Simulation summary

At the r2SCAN+rVV10//rev-vdW-DF2 level, the reaction HfH(NH2)Cl2* → HfHCl2* + NH2* on Hf/N-terminated HfN(100) (remark: this method puts whole depositions too far uphill) shows a ΔE of reaction with adsorbates at infinite separation of 1.21 eV.
At the r2SCAN+rVV10//rev-vdW-DF2 level, Ir(Me-amd)(CO)2 adsorbed on Ir(111) precovered with 7.4 Si per nm² (1.61 nm² cell, Me-amd: N,N'-dimethylacetamidinate) (remark: the same calculation in rev-vdW-DF2 missed its lab check on clean surfaces; the surface itself rearranges) shows an adsorption energy E_ads (negative = bound) of -3.67 eV.
At the r2SCAN+rVV10//rev-vdW-DF2 level, the reaction Ti(N(CH3)2)4* → Ti(N(CH3)2)3* + N(CH3)2* on Si-terminated C54-TiSi2(111) precovered with 3.9 N(CH3)2 per nm² (1.82 nm² cell) (remark: the same calculation in rev-vdW-DF2 missed its lab check on clean surfaces' barriers; the search may have missed a lower arrangement of the layer) shows a forward activation barrier from the adsorbed reactant of 2.34 eV and a TS energy vs. gas-phase reactant of 1.71 eV.
At the r2SCAN+rVV10 level, the reaction O-Ga(NMe2)2* + H2O → O-Ga(NMe2)(OH)* + HNMe2 (co-reactant's ligand exchange; following O-H* + Ga(NMe2)3 → O-Ga(NMe2)2* + HNMe2; the grafted Ga is bonded to one O and one OH of the surface) on α-cristobalite SiO2(101) with 4.9 single silanols per nm² (1.63 nm² cell) shows a saddle-point distance R(Ga···O) of the bond formed in the reaction of 1.98 Å, a saddle-point distance R(H···O) of the bond formed in the reaction of 1.68 Å, a saddle-point distance R(H···N) of the bond formed in the reaction of 1.43 Å, an interatomic O-H distance at the TS for the shorter of two bonds that break of 1.00 Å, an interatomic O-H distance at the TS for the longer of two bonds that break of 1.13 Å and a TS bond length of the scissile Ga-N bond of 1.91 Å.
According to DFT-r2SCAN, the lanthanum–vacancy complex (La_Zr–Vac_O) in baddeleyite (ZrO2) (charge +1, on the O site with 3 Zr at 2.05 to 2.16 Å) (remark: such values missed their lab check) has an initial-state shift in O 1s core-electron binding energy (ΔCEBE) from its perfect-crystal value, for a single atom 4.7 Å from the defect center of 0.33 eV and an initial-state shift in O 1s core-electron binding energy (ΔCEBE) from its perfect-crystal value, for a single atom 5.0 Å from the defect center of 0.63 eV.
According to DFT-r2SCAN, bismuth substituting for boron (Bi_B) in c-BAs (net spin 1 μB at charge +1 and 0 μB at charge 0) (remark: such values missed their lab check) has a relaxation energy in charge state +1, from the equilibrium geometry of charge state 0 of 0.12 eV, an electron–phonon coupling strength (Huang–Rhys factor) in charge state +1, from the geometry of charge state 0 of 12, an effective harmonic phonon energy of the q = +1 potential energy curve in the +1/0 configuration coordinate diagram of 10 meV, a relaxation energy in charge state 0, from the equilibrium geometry of charge state +1 of 0.06 eV, an electron–phonon coupling strength (Huang–Rhys factor) in charge state 0, from the geometry of charge state +1 of 8.1 and an effective harmonic phonon energy of the q = 0 potential energy curve in the +1/0 configuration coordinate diagram of 7 meV.
According to DFT-r2SCAN, S on C's site next to interstitial H in C (Fd-3m) (charge -1, Cs symmetry, local vibrational mode: the 3rd highest of 3, a bend or wag of H across its bond to S) has a proportion of the vibrational mode's kinetic energy localised on the hydrogen of the defect of 0.92 and an angle between ⟨111⟩ and the displacement of the defect H atom of 20 deg.
At the DFT-r2SCAN level, an O atom (bonded to 1 In, 2 Ga and 1 Zn; 3.97 Å from the defect) at interstitial H (charge +1; as a hydroxyl; nearest metals Zn at 2.3 Å, Zn at 2.4 Å, Zn at 2.8 Å, Zn at 2.9 Å and In at 2.9 Å) in amorphous In-Ga-Zn oxide (In:Ga:Zn = 1:3:6) (remark: not checked against measurements; a learned potential made the glass; without the cell's charged background, about 0.2 eV higher per unit of positive charge; with the core hole its sign may differ) shows an O 1s BE shift (initial state only) vs. mean O BE of the defect-free film of -0.14 eV and a defect-induced initial-state shift in the O 1s binding energy of the same atom of 0.04 eV.
According to HISS, N replacing O near the interface of an amorphous SiO2 layer on amorphous InGaZnO4 (1.3 Å into the amorphous InGaZnO4 from interface 1, at a site bonded to 1 Ga + 2 In) (remark: one site in one model; shallow levels aren't counted; includes a wider rearrangement of the stack; a lower state of another sort isn't counted; a more oxidized form may be more stable) has a stable charge state at the VBM of amorphous InGaZnO4 of 5 e and a q at EF = E_CBM of amorphous InGaZnO4 of -1 e.
At the HSE06-D3//r2SCAN+rVV10 level, BF3 adsorbed on fluorinated bixbyite Y2O3(111), with 3.1 bridging F per nm² (coverage 0.52 per nm², intact) (remark: not checked against measurements) shows an adsorption energy (negative if bound) of -2.77 eV.
According to rev-vdW-DF2, the band of the Mo-O stretch of OH bonded to Hf and Mo (one mode per cell) at the reacting site after the step O-MoF5* + H2O → O-MoF4(OH)* + HF (earlier: MoF6 binds at O-H and loses F as HF) on (-111) facet of monoclinic HfO2 hydroxylated to 2.3 terminal and 2.3 bridging OH sites per nm² (1.3 nm² cell) (remark: such values missed their lab check in r2SCAN+rVV10; other bonds also changed, which the equation doesn't show; the product may have lower forms) has a harmonic vibrational wavenumber ν̃ of 486 cm-1.
According to r2SCAN+rVV10, the etch step (*Ge)2SiCl2 + Cl2(g) → (*Ge)SiCl3 + *GeCl (Cl2 breaking the Si-Ge back bond; once the site has reacted with 1 Cl2) on Cl/Si0.5Ge0.5(100)-(2×1) at a coverage of one Cl on each dimer atom (at the Si that starts bonded to Cl at 2.03, Cl at 2.09, Ge at 2.37 and Ge at 2.43 Å, whose 2.43 Å bond breaks, 1.22 nm² cell) (remark: includes the strain of a crowded layer; one random arrangement of the alloy) has a Si–Cl distance of the newly created bond at the product geometry of 2.07 Å and a Ge–Cl distance of the newly created bond at the product geometry of 2.26 Å.
At the DFT-r2SCAN level, a Ga atom (bonded to 4 O; 2.29 Å from the defect) at an O vacancy (charge +2; the missing O was bonded to 3 Ga; nearest metals Ga at 2.1 Å, Ga at 2.3 Å, Ga at 2.7 Å, Ga at 2.7 Å and Ga at 3.8 Å) in amorphous In-Ga-O with In:Ga = 1:5 (remark: not checked against measurements; a learned potential made the glass; without the cell's charged background, about 0.2 eV higher per unit of positive charge; with the core hole its sign may differ) shows a Ga 1s BE shift (initial state only) vs. mean Ga BE of the defect-free film of 0.54 eV and a defect-induced initial-state shift in the Ga 1s binding energy of the same atom of 0.40 eV.
At the DFT-r2SCAN level, iron diffusing by the vacancy mechanism in Al1 Rh1 (Pm-3m, #221) (on Rh's site, paired with a vacancy of Rh) (remark: this method missed its lab check; an upper bound) shows an activation energy for diffusion with a frozen-in vacancy concentration of 3.51 eV.
At the LAK on r2SCAN geometries level, an O atom (bonded to 2 In, 1 Ga and 1 Zn; 2.67 Å from the defect) at an O vacancy holding one H (charge -1; as H on metal; the missing O was bonded to 2 In and 1 Ga; nearest metals Ga at 1.6 Å, In at 1.7 Å, In at 2.4 Å, Zn at 3.3 Å and Zn at 3.7 Å) in a-InGaZnO (In:Ga:Zn = 5:1:6) (remark: such values missed their lab check; a learned potential made the glass; it may ionize in a larger cell; metals trap two of the electrons, and in HSE06 such forms are almost never as stable as charge +1) shows an oxygen-17 quadrupolar coupling C_Q of 2.91 MHz.
At the optB88-vdW on rev-vdW-DF2 geometries level, an ordered monolayer of the amine C18H39N (R-NH2 → RNH2*, R = octadecyl) on bare rutile GeO2(110) (2.8 molecules per nm², 1 per cell) (remark: not checked against measurements; sensitive to the slab's thickness) shows a ΔE_rxn per molecule (vs uncoated surface + gas, negative if favourable) of -3.90 eV.
At the r2SCAN+rVV10 level, layered hexagonal AlN co-doped with 8.33 cat% Zn and 8.33 cat% Hf, held flat (clamped to the wurtzite phase's (0001) plane at +2% biaxial strain, one quasi-random Al40Zn4Hf4N48 cell) shows a V per cation of 19.88 Å3, a ratio of lattice constants c/a of 1.369 and a mean of the two in-plane normal stresses (positive in tension) of -16.2 GPa.
According to DFT-HSE06, an O vacancy with added F near the Al2O3/Al0.25Ga0.75N(0001) interface (1.1 Å into the amorphous Al2O3 from interface 2, the N face, (000-1), of Al0.25Ga0.75N against Al2O3) (remark: one site in one model; a nearby site is lower; a lower state of another sort isn't counted; a lower structure may be missing; not checked against measurements) has an energy gain upon attaching an isolated fluorine atom with the electron chemical potential at the VBM of Al0.25Ga0.75N of 5.14 eV.
At the ωB97X-D3(BJ) level, gaseous WBr3Cl2 shows a magnitude of the dipole moment of 0.65 D.
According to HSE06-D3(BJ)//r2SCAN+rVV10, the etch step (*Ge)Ge(OH)3 + H2O(g) + NH3(g) → *GeH + Ge(OH)4(g) + NH3(g) (H2O breaking the last Ge-Ge back bond, with NH3 as the proton's relay; once the site has reacted with 2 H2O) on Ge(111), with one H on each top Ge atom (1.25 nm² cell) (remark: r2SCAN+rVV10 missed its lab check on barriers) has an activation barrier relative to the adsorbed reactants of 1.06 eV, a transition-state energy relative to the separated reactants of 0.08 eV and a largest forward energy span between any two states of the reaction profile, including desorption of 1.06 eV.
According to optB86b-vdW on r2SCAN geometries, Al migration by the vacancy mechanism in Ni3Si (Pm-3m) (on Ni's site, paired with a vacancy of Ni) (remark: not checked against measurements; an upper bound; activation energies built on it missed their lab check) has a barrier to long-range 3D migration of 0.96 eV and a maximum saddle-point energy of the dopant-moving jumps, with the lowest dopant–vacancy pair as zero of 0.71 eV.
At the RPBE level, one adsorbed Os atom on an Rh(100) substrate (remark: the same calculation in r2SCAN+rVV10 missed its lab check on metal adatoms) shows an E_ads (vs. isolated atom, negative = bound) of -5.723 eV.
According to ωB97M-V/SMD//B3LYP-D4, silicon–oxygen bond rupture by the combined action of HF and H3PO4 in water for the Si(CH3)2(OH)–OSi(OH)3 cluster representing a low-k organosilicate (3 further explicit waters, etchant at 1 mol/L, its parts already together, associative path) (remark: this method missed its lab check) has a G_rel of the reactant complex (RC) at 25 °C, with the infinitely separated reactants set to zero of 15.3 kJ mol⁻¹, a ΔG_TS1 vs. isolated reactants (Si–F bond making plus 3 H transfers, T = 25 °C) of 82.6 kJ mol⁻¹, a free energy of intermediate 1 (adduct) at 25 °C with respect to the separated reactants of 51.6 kJ mol⁻¹, a ΔG(separated reactants → adduct Int2) at 25 °C of 71.6 kJ mol⁻¹ and a relative Gibbs energy of the post-reaction complex (25 °C, separated reactants as zero) of -0.9 kJ mol⁻¹.
At the rev-vdW-DF2 level, Sb/β-Si3N4(0001) (single adatom, clean surface) (remark: not checked against measurements; the surface is metastable, as it has a lower form) shows an E_ads (vs. isolated atom, negative = bound) of -3.134 eV.
At the r2SCAN-D4//ωB97X-D3(BJ) level, the gas-phase oxidative addition RhCp + HF → RhHCpF (remark: the same calculation in ωB97M-V missed its lab check on activation energies) shows a Δ‡H at 298 K (triplet PES, referenced to separated reactants) of -7.9 kJ mol⁻¹.
According to DFT (LDA), P42/nmc-phase Hf0.5Zr0.5O2 with 3.12% Sr cation substitution, charge-compensated by vacancies on 1.56% of O sites, plus uncompensated vacancies on another 3.12% of O sites (stress-free, one quasi-random Zr16Hf15SrO61 cell) (remark: not checked against measurements; the tetragonal cell is distorted, and is tetragonal only on average) has a one third of the trace of the optical dielectric tensor of 5.94.
According to DFT-r2SCAN, an O atom (bonded to 1 Ga and 2 Zn; 2.70 Å from the defect) at an O vacancy holding one H (charge -1; as H on metal; the missing O was bonded to 1 In and 2 Zn; nearest metals Zn at 1.6 Å, Zn at 1.8 Å, In at 1.8 Å, In at 2.8 Å and Zn at 2.8 Å) in amorphous In-Ga-Zn oxide (In:Ga:Zn = 1:1:4) (remark: such values missed their lab check; a learned potential made the glass; metals trap two of the electrons, and in HSE06 such forms are almost never as stable as charge +1) has an oxygen-17 quadrupolar coupling C_Q of 4.95 MHz and a ηQ of 0.54.
According to r2SCAN with a full core hole, an O atom (neighbours Ga at 1.86 Å (which has 4 O), Ga at 1.90 Å (5 O), In at 2.10 Å (6 O)) in amorphous In-Ga-O with In:Ga = 1:1 (defect-free, quenched sample 7, 1 eV broadening, energy scale calibrated to ZnO's measured peak) (remark: such values missed their lab check; a learned potential made the glass) has an O K-edge XANES onset energy at σ = 0.25 Mb of 532.48 eV, a center of gravity of the O K-edge absorption from 528 to 548 eV of 538.97 eV, an oxygen K-edge absorption peak energy (1st of 2 peaks) of 534.3 eV and a position of the 2nd of 2 oxygen K-edge absorption peaks of 538.6 eV.
At the r2SCAN with HSE06 band edges + a polaron self-interaction correction level, selenium substituting for nitrogen (Se_N) in ordered Sc0.125Al0.875N (Cm, #8) (an ordered alloy, on the 2a site with 4 Al neighbours at a mean 1.94 Å) (remark: this method missed its lab check on levels) shows an E_ZPL (hole capture, initial charge 0) of 4.90 eV, a Franck-Condon shift dFC for capture of a hole by a center of charge 0 of 0.69 eV, an average phonon energy ⟨ħω⟩ for hole trapping at a defect of charge 0 of 77 meV, a lower-bound estimate of the Huang–Rhys parameter S for hole trapping in charge state 0 of 8.9, a classical activation energy for non-radiative capture of a hole by the defect with charge 0 of 6.45 eV and a free-to-bound emission linewidth at 300 K (hole capture in charge state 0) of 0.57 eV.
At the ωB97M-V//ωB97X-D3(BJ) level, the gas-phase ion-pair formation e⁻ + SbCl2(NHtBu) → SbCl(NHtBu)⁺ + Cl⁻ + e⁻ (remark: not checked against measurements) shows a thermochemical threshold Eth(0 K) of 6.72 eV.
At the HSE06 on r2SCAN+rVV10 geometries level, AlN, layered hexagonal, buckling suppressed by constraint, Zr dopant on 6.25% and compensating V_cation on 2.08% of cation sites (clamped to the wurtzite phase's (0001) plane at -2% biaxial strain, one quasi-random Al44Zr3N48 cell) (remark: not checked against measurements) shows an energy above the wurtzite film of 464.9 meV per formula unit.
According to DFT (LDA), calcium- and titanium-codoped wurtzite AlN, with 16.7% and 16.7% of cation sites occupied, respectively ((0001) film at +1% biaxial strain, one quasi-random Al32Ca8Ti8N48 cell, uniform polarization reversal through the layered hexagonal structure) (remark: not checked against measurements) has an energy barrier to polarisation reversal, ΔEb of 222.6 meV per formula unit, a total energy change on polarization reversal with the dopant configuration frozen of -6.1 meV per formula unit and a spontaneous polarisation along c, taken as half the switched charge of 113.2 μC/cm².